Crystal; Symmetry; System; Theory; Remark; Result
aluminum (111) (clean starting surface, added bromine coverage 4.8 nm⁻²); -; recoil ejection of Br from the surface, outermost Br coordinated to 1 Al of the surface, one run after a 3.912 eV kick straight out along the normal, lateral cell area 0.83 nm², 0 K; r2SCAN molecular dynamics; -; "potential energy change ΔV at 16.99 fs along the trajectory 0.26 eV; potential energy change ΔV at 36.05 fs along the trajectory 0.63 eV; potential energy change ΔV at 57.65 fs along the trajectory 0.93 eV; potential energy change ΔV at 81.03 fs along the trajectory 1.43 eV; potential energy change ΔV at 108.3 fs along the trajectory 1.86 eV; potential energy change ΔV at 143.36 fs along the trajectory 2.28 eV"
SiO2(101) surface (α-cristobalite) bearing 4.9 OH/nm² as single silanols; -; reaction O-H* + SbI3 → O-SbI2* + HI (first ligand exchange), slab model with a 1.63 nm² lateral cell; ωB97M-V//r2SCAN+rVV10; not checked against measurements; "reactant adsorption energy (negative if bound) -0.82 eV; overall reaction energy, from separated reactants to separated products 0.34 eV; reaction energy ΔE, separated reactants → separated products, at the most favorable site found 0.10 eV; reaction energy from separated reactants to adsorbed products, before desorption -0.01 eV; energy required to desorb the gaseous product 0.35 eV"
TiN(111)/orthorhombic Hf0.5Zr0.5O2/TiN(111) stack with 5.6 additional O atoms per nm²; -; "Ti atom (bonded to 2 N at 2.07 to 2.08 Å, 3 O at 2.11 to 2.58 Å and 1 Cl at 2.35 Å; bonded to the added Cl; in the electrode's outer plane that the polarization points towards) at Cl on N's site (0.9 Å into the electrode from the electrode's outer plane that the polarization points towards) in a stack"; PBEsol ΔSCF on r2SCAN geometries; "atoms' shifts narrowly missed their lab check; one small model of the interface; the oxide has a head-to-head domain wall"; "Ti 2p3/2 CEBE (zero at EF, scale calibrated to one measured line) 454.86 eV; shift in the titanium 2p binding energy from its average in the interior of the electrode in the structure without the defect -0.74 eV; Ti 2p core-level shift in the initial-state approximation, relative to the average for atoms inside the electrode in the absence of the defect -0.55 eV; Ti 2p final-state shift vs. the mean peak position in the electrode interior in the absence of the defect -0.19 eV"
wurtzite aluminum nitride; P6_3mc, hexagonal; Zn–Hf defect pair (Zn_Al–Hf_Al), charge -1, spin 1/2, about Cs symmetry, nucleus: Al with 4 N at 1.87 to 1.90 Å, 5.28 Å from the atom with the most spin; PBEsol on HSE06 geometries; -; "²⁷Al CQ 1.86 MHz; Voronoi spin population of the atom 0.009 electrons"